Computed values

compound; system; method; remark; segregation energy at the most stable site, relative to an interstitial site in bulk Cu (negative = favorable segregation) [eV]
H at the Σ19(331)[1-10] STGB in fcc Cu; 1 solute atom per 1.11 nm²; RPBE; the same calculation in r2SCAN missed its lab check; -0.20